{"compound": "Ga6P5As", "space_group": "P31m", "system": "(10-10) surface, 11.6 Å film", "method": "SOGGA", "remark": "doubtful: it includes the strain energy of another functional's geometry", "surface energy per unit area [J/m²]": 0.78}
{"compound": "zircon-type YbVO4(110) surface", "system": "film thickness 9.9 Å", "method": "GGA-PBEsol", "remark": "doubtful; 4f levels left out", "electron affinity χ [eV]": 5.05}